Q: What does r2SCAN+U give for scheelite holmium chromate(V)?
A: The bulk over shear modulus is 2.53, the longitudinal sound speed is 6.11 km/s, the transverse sound speed is 3.11 km/s, the mean sound speed is 3.48 km/s, the Debye temperature is 459 K and the minimum lattice thermal conductivity is 1.3 W/(m K).

Q: What does r²SCAN give for Cu5Rh [C2/m] (remark: metallic, and in good metals electrons carry most of the heat)?
A: The bulk over shear modulus is 3.20, the longitudinal sound speed is 5.09 km/s, the transverse sound speed is 2.39 km/s, the mean sound speed is 2.69 km/s, the Debye temperature is 351 K and the minimum lattice thermal conductivity is 1.1 W/(m K).

Q: What does r²SCAN give for BCaMgNi3 [P6/mmm] (remark: metallic, and in good metals electrons carry most of the heat)?
A: The bulk over shear modulus is 1.92, the longitudinal sound speed is 5.89 km/s, the transverse sound speed is 3.26 km/s, the mean sound speed is 3.64 km/s, the Debye temperature is 451 K and the minimum lattice thermal conductivity is 1.2 W/(m K).

Task: estimate the r²SCAN result for AgY3 [P4/mmm] (remark: metallic, and in good metals electrons carry most of the heat).
Answer: bulk over shear modulus 1.62, longitudinal sound speed 4.10 km/s, transverse sound speed 2.38 km/s, mean sound speed 2.64 km/s, Debye temperature 256 K and minimum lattice thermal conductivity 0.52 W/(m K)